Computed values

alpha-MoTe2, Ni atom occupying a Mo lattice site by DD-RSH-CAM (remark: this charge state isn't settled) → distance from the Ni atom to its nearest neighbour, Te (charge -2) 2.57 Å, displacement of the Ni atom from the lattice site (charge -2) 0.61 Å